Task: estimate the r2SCAN with spin–orbit coupling result for negative charge carriers (e⁻) in LaTe<sub>2</sub> (space group Pma2) (remark: The undoped crystal's own electrons and holes change the coefficient by 10 μV/K or more up to 10²⁰ per cm³ at 300 K, up to 10²⁰ at 600 K and up to 10²¹ at 900 K, and the second set's often at heavier doping and lower temperature too. Those values, of which some even have their sign reversed, hang on the overlap, and on giving electrons and holes the same relaxation time. r2SCAN can close a real gap. HSE06 gives these bands no gap).
Answer: S (600 K, doping 1e+20 cm⁻³) 39 μV/K

Task: estimate the r2SCAN with spin–orbit coupling result for negative charge carriers (e⁻) in NaGaCl<sub>4</sub> (space group P2<sub>1</sub>2<sub>1</sub>2<sub>1</sub>).
Answer: S (600 K, doping 1e+21 cm⁻³) -32 μV/K

Task: estimate the HSE06 with spin–orbit coupling result for electrons in BiTeSe3 (space group P21/m).
Answer: S (600 K, doping 1e+18 cm⁻³) 1 μV/K, S (600 K, doping 1e+19 cm⁻³) 1 μV/K, S (600 K, doping 1e+20 cm⁻³) 0 μV/K and S (600 K, doping 1e+21 cm⁻³) -3 μV/K

Task: estimate the r2SCAN with spin–orbit coupling result for electrons in CaS3O10 (space group P21/c).
Answer: S (600 K, doping 1e+21 cm⁻³) -44 μV/K